First-principles data

Task: estimate the r2SCAN result for cubic perovskite CaHfO3 [Pm-3m] (at 1.5 GPa) (remark: doubtful).
Answer: atomic volume 13.4 Å³ per atom

Q: What does PBEsol give for MgZnO2 [P3m1] (+1% biaxial strain in the (10-10) plane) (remark: doubtful)?
A: The directionally averaged hole effective mass (harmonic mean) is 0.741 m_0.

Task: estimate the PET-OMAD-S (machine-learned potential) result for tetragonal RuPt intermetallic [P4/mmm, #123] (under biaxial strain of +0.8% in the (001) plane).
Answer: atomic volume 14.2 Å³ per atom

Q: What does PET-MAD-S 1.6 (machine-learned potential) give for tetragonal GeHf₂N₄ [I-42d, #122]?
A: The Hill shear modulus is 99.88 GPa, the isotropic Young's modulus in the Voigt–Reuss–Hill (VRH) scheme is 252.9 GPa, the C11 is 300.5 GPa, the C12 is 148.2 GPa, the C13 is 100.1 GPa and the C33 is 323.8 GPa.

Q: What does MACE-MPA-0+D3(BJ) (machine-learned potential) give for orthorhombic InBN₂ [Pmn2₁, #31]?
A: The K0 is 204 GPa.

Q: What does PET-OMAD-S (machine-learned potential) give for monoclinic Ni₂GeSi [P2₁/m, #11] (under an applied pressure of 2.5 GPa)?
A: The atomic volume is 12.3 Å³ per atom.

Task: estimate the PBE result for orthorhombic In₂B₂N₃Sb [Amm2, #38] (remark: doubtful).
Answer: atomic volume 22.2 Å³ per atom

Q: What does GLLB-SC give for monoclinic Ge₂SSe [Cc, #9]?
A: The directionally averaged hole effective mass (harmonic mean) is 0.455 m_0.

Task: estimate the HSE06 result for monoclinic magnesium zinc tungsten oxide (MgZnW₂O₈) [P2, #3] (under biaxial strain of +3% in the (001) plane).
Answer: computed smallest valence-to-conduction band gap at the same k-point 4.364 eV

Q: What does PBEsol give for TiNbAs2Cl2 [P2/m]?
A: The E_form is -0.84 eV/atom.

Q: What does PBEsol+D3 give for CdHgZn2S4 [P3m1]?
A: The computed electronic band gap is 0.52 eV.

Task: estimate the PBE result for ZrNiCu [P-62m] (+0.75% uniaxial strain along [1-100]).
Answer: atomic volume 15.1 Å³ per atom